- chlorinated monoclinic HfO<sub>2</sub>(-111), with 2.3 terminal Cl and 6.9 bridging Cl per nm², etch step *HfCl3 + HF(g) → *HfCl3-F + H (on 1 O) (HF splitting its H-F bond), 1.31 nm² cell: rev-vdW-DF2//r²SCAN+rVV10 (remark: not checked against measurements; includes the strain of a crowded layer) forward activation barrier starting from the adsorbed reactant 1.07 eV, energy of the TS referenced to the separated reactants 0.75 eV, reverse activation barrier, E<sub>a</sub>,rev 0.34 eV
- Hf_Ta substitutional defect in amorphous Ru<sub>50</sub>Ta<sub>50</sub>, mean over sites: RPBE on r²SCAN geometries (remark: not checked against measurements; a learned potential made the glass; only 2 sites gave a value) E<sub>sub</sub> (vs. bulk Hf and bulk Ta) -0.28 eV
- diamond cubic Si in Fd-3m, interstitial Y, charge +1, spin 1, about C3v symmetry, nucleus: Si with 4 Si at 2.34 to 2.54 Å and 1 Y at 2.82 Å, 2.82 Å from the atom with the most spin, mean of 3 alike: PBEsol on HSE06 geometries (remark: the ground state is unsure; the isotropic part lacks core polarization) Fermi-contact hyperfine coupling a for silicon-29 1.30 MHz, ²⁹Si dipolar hyperfine coupling T (A∥ = a<sub>iso</sub> + 2T) -1.48 MHz
- gas-phase dissociative ionization e⁻ + SbH2(NMe2) → SbH2⁺ + NMe2 + 2 e⁻: B2GP-PLYP-D3(BJ)//ωB97X-D3(BJ) (remark: not checked against measurements) E<sub>th</sub> (thermochemical, 0 K) 10.67 eV
- reaction Ir(cod)Cp(g) + 7/6 HCHO(g) → Ir(s) + 17/6 CpH(g) + 7/6 H2O(g), cod: 1,5-cyclooctadiene: ωB97M-V with measured sublimation enthalpies (remark: this method missed its lab check) ΔH_298K for the reaction 0.08 eV
- methylated amorphous SiO2 (a model of SiOCH), with 2.8 Si-CH3 and 1.4 OH per nm², reaction benzotriazole → C6H4N3* + H* (by N-H scission, opening one of the surface's Si-O bonds), 1.45 nm² cell, gas at 10 Pa: transition-state theory on r²SCAN+rVV10 (remark: this method missed its lab check on sticking probabilities; one patch of a glass that a learned potential made; the product can fall back, so it assumes a further step that takes 1 s; the slab may have a lower form; with estimated vibrations) log10 of net reaction events per site per second at 150 °C, disregarding competing reactions -24.7, log10 of net reaction events per site per second at 250 °C, disregarding competing reactions -22.8, log10 of net reaction events per site per second at 350 °C, disregarding competing reactions -21.6, log10 of net reaction events per site per second at 450 °C, disregarding competing reactions -20.7
- amorphous ternary oxide containing indium and zinc in a mole ratio of 5 to 1, O atom (bonded to 4 In; 2.75 Å from the defect) at interstitial H (charge -1; as H on metal; nearest metals In at 1.8 Å, In at 2.6 Å, In at 2.7 Å, In at 3.0 Å and In at 3.1 Å): r²SCAN (remark: not checked against measurements; a learned potential made the glass; usually not the lowest form at this charge; without the cell's charged background, about 0.2 eV higher per unit of positive charge; with the core hole its sign may differ) ΔE<sub>B</sub>(O 1s, initial state) with respect to the pristine-film O average 0.11 eV, change in the atom's initial-state O 1s binding energy on introducing the defect -0.32 eV
- cubic In<sub>2</sub>O<sub>3</sub>, vanadium dopant on an In site, C2-symmetric In site, charge +2, no free-carrier scattering, 1e20 defects/cm³: HSE06 (partly with r²SCAN force constants) + T-matrix and Boltzmann transport (remark: the same calculation in r2SCAN missed its lab check on dopants that give free carriers; the defect's scattering is probably a little low) reduction in lattice thermal conductivity at room temperature 19 %, defect contribution to the thermal resistivity at room temperature 18 m K/kW